DFT results

r2SCAN predicts that Ca2InGe2 (space group P4/mbm) has a volume of 24 Å³/atom.
r2SCAN+rVV10 predicts that SrTeS2 (space group P-421m) has a formation energy of -1.2 eV/atom.
r2SCAN, from the optical spectrum gives ScHfN2 (space group P63/mmc) a plasma energy of the free electrons of 4.33 eV.
r2SCAN predicts that Rb2Te3 (space group Pnma) has a magnetic moment of 0.0 μB/atom.
r2SCAN predicts that RbLiSiF6 (space group P3m1) has a calculated band gap of 8.3 eV.
r2SCAN predicts that V2Os (space group P-3m1) has a volume of 13 Å³/atom.
r2SCAN gives KTl2BS3 (space group Cm) a formation energy of -0.7 eV/atom.
r2SCAN gives Zr3NbBe3Si3 (space group Amm2) a highest vibration at Γ, without the longitudinal shift of 700 cm⁻¹, a lowest optical vibration of 116 cm⁻¹ and a root-mean-square frequency of the vibrations of 371 cm⁻¹.